Simulation summary

Calculations on Co₂IrAl₃ (P3̄m1, trigonal) with DFT (PBE) yield a ΔE_mix vs. Pm3̄m CoAl and Pm3̄m IrAl of 9.328 meV per atom.